Calculations on Sr-substituted m-phase HfO₂ (P21/c) with a Sr cation fraction of 3.12% and a compensating O-vacancy fraction of 1.56% (zero stress, one Hf₃₁SrO₆₃ special quasirandom structure (SQS)) with r2SCAN+rVV10 yield a theoretical density of 9.971 g/cc and an effective polar phonon frequency of 339 cm^-1. With r2SCAN+rVV10, we obtain for polar orthorhombic (Pca21) ZrO₂ with Ti on 6.25% of the cation sites ((001) film, in-plane biaxial strain -2%, a single quasi-random Zr₃₀Ti₂O₆₄ configuration) a theoretical density of 6.121 g/cc and an effective polar phonon frequency of 316 cm^-1. Calculations on Al lattice sites left vacant at random in Al₆Re in Cmcm, No. 63 (6.1 defects per 100 lattice sites, i.e. 7% of the Al sublattice) with DFT (PBEsol) (remark: the perfect host distorts too; many defects may have changed form on relaxing; not fully relaxed) yield a calculated density of 5.06 g/cc and a volume dilatation referred to a perfect lattice of as many sites (uncertain by no less than 0.5 percentage points) of -1.7 %. Calculations on Al-doped ferroelectric orthorhombic ZrO₂ (Pca2_1, 12.5% of cation sites) with charge-compensating vacancies on 3.12% of the O sites and the dopants successively filling adjacent cation planes perpendicular to the a axis (relaxed lattice, Zr₂₈Al₄O₆₂ simulation cell) with r2SCAN+rVV10 (remark: the polar phase is strongly distorted) yield a theoretical density of 5.705 g/cc and an effective polar phonon frequency of 254 cm^-1. Calculations on the polar Pca2₁ phase of HfO₂ with 3.12 cat.% Ca and compensating vacancies on 1.56% of O sites ((001) film, in-plane biaxial strain +3%, a single quasi-random Hf₃₁CaO₆₃ configuration) with r2SCAN+rVV10 yield a theoretical density of 9.829 g/cc and an effective polar phonon frequency of 268 cm^-1. With r2SCAN+rVV10, we obtain for wurtzite GaN with Mg on 25% of the cation sites and Si on 25% of the cation sites (stress-free, one quasi-random Ga24Mg12Si12N48 cell) a theoretical density of 4.677 g/cc, an effective polar phonon frequency perpendicular to the c axis of 570 cm^-1 and an effective polar phonon frequency along the c axis of 552 cm^-1. Calculations on polar orthorhombic (Pca21) Hf0.5Zr0.5O2 with Gd on 12.5% of the cation sites, Ce on 6.25% of the cation sites and compensating vacancies on 3.12% of the O sites (stress-free, one quasi-random Hf13Zr13Gd4Ce2O62 cell) with r2SCAN+rVV10 (remark: the polar phase is strongly distorted; a more distorted form of the stress-free polar phase is lower) yield a theoretical density of 8.083 g/cc and an effective polar phonon frequency of 220 cm^-1. With r2SCAN+rVV10, we obtain for Gd-doped tetragonal (P42/nmc) HfO₂ with Gd on 6.25% of cation sites and compensating vacancies on 1.56% of O sites (ε_xx = ε_yy = -2% referred to the polar phase's (111) plane, this phase's own lowest-energy orientation, one SQS realization, Hf₃₀Gd₂O₆₃) (remark: the tetragonal cell is distorted, and is tetragonal only on average) a theoretical density of 10.318 g/cc and an effective polar phonon frequency of 252 cm^-1. With DFT (PBEsol), we obtain for Cu randomly substituted for Ru in RuAl in Pm-3m, No. 221 (2.8 defects per 100 lattice sites, i.e. 6% of the Ru sublattice) a calculated density of 7.93 g/cc and a volume dilatation referred to a perfect lattice of as many sites (uncertain by no less than 0.5 percentage points) of 0.0 %. With r2SCAN+rVV10, we obtain for the monoclinic P21/c polymorph of HfO₂ doped with strontium (6.25% of metal sites, each cation plane normal to the polar phase's b axis filled before the adjacent one is started) and compensated by oxygen vacancies (3.12% of oxygen sites) (relaxed lattice, Hf₃₀Sr₂O₆₂ simulation cell) a theoretical density of 9.721 g/cc and an effective polar phonon frequency of 338 cm^-1. With r2SCAN+rVV10, we obtain for Ba-substituted m-phase HfO₂ (P21/c) with a Ba cation fraction of 3.12% and a compensating O-vacancy fraction of 1.56% (ε_xx = ε_yy = -2% referred to the polar phase's (111) plane, this phase's own lowest-energy orientation, one SQS realization, Hf₃₁BaO₆₃) (remark: the monoclinic phase is strongly distorted) a theoretical density of 10.071 g/cc and an effective polar phonon frequency of 279 cm^-1. With r2SCAN+rVV10, we obtain for the tetragonal (P42/nmc) phase of ZrO₂ with cation-site Al on 3.12% of cation sites and anion-site F on 1.56% of anion sites (zero stress, one Zr₃₁AlO₆₃F special quasirandom structure (SQS)) a theoretical density of 6.013 g/cc and an effective polar phonon frequency of 216 cm^-1. Calculations on Al-substituted m-phase Hf₀.₅Zr₀.₅O₂ (P21/c) with an Al cation fraction of 12.5% and a compensating O-vacancy fraction of 3.12% (zero stress, one Hf₁₄Zr₁₄Al₄O₆₂ special quasirandom structure (SQS)) with r2SCAN+rVV10 yield a theoretical density of 7.499 g/cc and an effective polar phonon frequency of 343 cm^-1. With r2SCAN+rVV10, we obtain for the polar Pca2₁ phase of ZrO₂ with 6.25 cat.% Y and compensating vacancies on 1.56% of O sites ((001) film, in-plane biaxial strain -3%, a single quasi-random Zr₃₀Y₂O₆₃ configuration) a theoretical density of 6.184 g/cc and an effective polar phonon frequency of 318 cm^-1. With r2SCAN+rVV10, we obtain for wurtzite ZnO co-doped with Li (4.17% of cation sites) and Ga (4.17% of cation sites) (zero stress, one Zn₄₄Li₂Ga₂O₄₈ special quasirandom structure (SQS)) a theoretical density of 5.650 g/cc, an effective polar phonon frequency perpendicular to the c axis of 404 cm^-1 and an effective polar phonon frequency along the c axis of 381 cm^-1. Calculations on V₃Si with an amorphous structure (melt-quench model) with DFT (PBEsol) (remark: a learned potential made the glass) yield a mass density ρ of 5.75 g/cc and a volume change from the Pm-3n crystal with as many atoms (uncertain by 0.5 points or more) of 4 %. With DFT (PBEsol), we obtain for a random distribution of interstitial nitrogen in MoSi₂ in I4/mmm, No. 139 (concentration of 5.8 per 100 host sites) a calculated density of 6.20 g/cc and a volume dilatation referred to a perfect lattice of as many sites (uncertain by no less than 0.5 percentage points) of 4.0 %. With rev-vdW-DF2, we obtain for solid Zr(C12H20N)(C7H7) (C12H20N has SMILES CC(C)(C)c1ccc(C(C)(C)C)[n-]1, C7H7 has SMILES C1=CC=C[CH-]C=C1) (molecular solid, space group: P21/c, formula units per primitive cell: 4) a density ρ of 1.400 g/cc and a length of the crystallographic unique axis of 29.826 Å. Calculations on Ba/W co-substituted Pca2₁ ZrO₂ (Ba on 6.25% of cation sites, W on 6.25% of cation sites) (zero stress, one Zr₂₈Ba₂W₂O₆₄ special quasirandom structure (SQS)) with r2SCAN+rVV10 yield a theoretical density of 6.241 g/cc and an effective polar phonon frequency of 237 cm^-1. Calculations on the polar Pca2₁ phase of ZrO₂ with 6.25 cat.% Sc and compensating vacancies on 1.56% of O sites ((001) film, in-plane biaxial strain +2%, a single quasi-random Zr₃₀Sc₂O₆₃ configuration) with r2SCAN+rVV10 yield a theoretical density of 5.708 g/cc and an effective polar phonon frequency of 284 cm^-1. Calculations on non-crystalline WSi₂ (nonmagnetic calculation) with PBEsol on rescaled r2SCAN cells (remark: not checked against measurements; a learned potential made the glass) yield a mass density, ρ of 9.08 g/cc. Calculations on wurtzite GaN doped with 16.7% Sb on the cation sites (zero stress, one Ga₄₀Sb₈N₄₈ special quasirandom structure (SQS)) with r2SCAN+rVV10 yield a theoretical density of 6.354 g/cc. With rev-vdW-DF2, we obtain for solid Ga2(C6H14NO)2(Me)4 (C6H14NO has SMILES CNCC(C)(C)C[O-]) (molecular solid, space group: P21/c, formula units per primitive cell: 2, packing: hypothetical, from the Al analog) a density ρ of 1.349 g/cc and a length of the crystallographic unique axis of 12.124 Å. Calculations on solid Al(OtBu)3(C2H7N) (C2H7N has SMILES CNC) (molecular crystal, SG P21/c, 4 f.u./primitive cell, hypothetical packing from the Ga analog, disordered structure modeled as ordered) with rev-vdW-DF2 yield a density ρ of 1.070 g/cc and a length of the crystallographic unique axis of 12.545 Å. Calculations on solid Ir(C5H7O3)3 (C5H7O3 has SMILES COC(=O)C=C(C)[O-]) (molecular solid, space group: P-1, formula units per primitive cell: 2, packing: hypothetical, from the Al analog) with rev-vdW-DF2 yield a density ρ of 1.973 g/cc. With rev-vdW-DF2, we obtain for solid Sc(C5H7O2)3 (molecular crystal, space group Pbca, 8 formula units per primitive cell, hypothetical packing copied from the V analogue) a density ρ of 1.361 g/cc, a shortest lattice parameter of 13.412 Å, a lattice constant along the cell axis of intermediate length of 15.136 Å, a largest of the lattice parameters a, b and c of 16.456 Å and a lowest zone-centre optical phonon wavenumber of 20 cm^-1. With r2SCAN+rVV10, we obtain for wurtzite AlN ((0001) film at -3% biaxial strain) a theoretical density of 3.434 g/cc, an effective polar phonon frequency perpendicular to the c axis of 729 cm^-1 and an effective polar phonon frequency along the c axis of 667 cm^-1. With r2SCAN+rVV10, we obtain for the tetragonal (P42/nmc) phase of ZrO₂ with cation-site Sc on 12.5% of cation sites and anion-site F on 6.25% of anion sites (zero stress, one Zr₂₈Sc₄O₆₀F₄ special quasirandom structure (SQS)) a theoretical density of 5.814 g/cc and an effective polar phonon frequency of 203 cm^-1. With r2SCAN+rVV10, we obtain for wurtzite GaN co-doped with Zn (25% of cation sites) and Mo (8.33% of cation sites) (zero stress, one Ga₃₂Zn₁₂Mo₄N₄₈ special quasirandom structure (SQS)) a theoretical density of 6.019 g/cc. Calculations on polar orthorhombic (Pca21) HfO2 with La on 3.12% of the cation sites and Nb on 3.12% of the cation sites (stress-free, one quasi-random Hf30LaNbO64 cell) with r2SCAN+rVV10 yield a theoretical density of 10.259 g/cc and an effective polar phonon frequency of 303 cm^-1. Calculations on Sc-substituted m-phase Hf₀.₅Zr₀.₅O₂ (P21/c) with a Sc cation fraction of 12.5% and a compensating O-vacancy fraction of 3.12% (ε_xx = ε_yy = +2% referred to the polar phase's (001) plane, this phase's own lowest-energy orientation, one SQS realization, Hf₁₄Zr₁₄Sc₄O₆₂) with r2SCAN+rVV10 yield a theoretical density of 7.397 g/cc and an effective polar phonon frequency of 349 cm^-1. With DFT (PBEsol), we obtain for randomly placed interstitial O atoms in TaSi2 in P6222 (5.8 per 100 lattice sites) (remark: the interstitials may not be on their most stable site) a calculated density of 8.92 g/cc and a volume dilatation referred to a perfect lattice of as many sites (uncertain by no less than 0.5 percentage points) of 3.9 %.